Compound, Case, Method, Remark, Result
a-SiO₂ with an OH site density of 4.1 sites/nm², "reaction MoF6 → MoF5* + F* at a full inhibitor layer of (dimethylamino)trimethylsilane (bound by SiMe3(NMe2) + H* → SiC3H9* + C2H7N; 2.8 per nm²), less one molecule per cell,, 1.45 nm² cell, gas at 10 Pa", transition-state theory on HSE06-D3(BJ)//r2SCAN+rVV10, "not checked against measurements; an unconfirmed saddle; one patch of a glass that a learned potential made; the product can fall back, so it assumes a further step that takes 1 s; the slab has a lower form; with estimated vibrations", "log10 of the net turnover frequency in s⁻¹ at 250 °C, neglecting competing reactions -7.1; log10 of the net turnover frequency in s⁻¹ at 400 °C, neglecting competing reactions -8.5; log10 of the net turnover frequency in s⁻¹ at 550 °C, neglecting competing reactions -9.4"
bare Cu(111), "reaction Ru(tmm)(CO)3 → Ru(CO)3* + tmm* (Ru(tmm)(CO)3 = tricarbonyl(trimethylenemethane)ruthenium) at a full inhibitor layer of 1-octanethiol (bound by OctSH → C8H17S* + ½ H2; 6.1 per nm²), 1.48 nm² cell, gas at 10 Pa", transition-state theory on optB88-vdW//r2SCAN+rVV10, "not checked against measurements; from a constrained structure, not a true saddle; the final products' energy is unknown; the inhibitors move aside, over an unknown barrier; with estimated vibrations", "log10 of the net turnover frequency in s⁻¹ at 150 °C, neglecting competing reactions -103.3; log10 of the net turnover frequency in s⁻¹ at 250 °C, neglecting competing reactions -83.6; log10 of the net turnover frequency in s⁻¹ at 350 °C, neglecting competing reactions -70.2"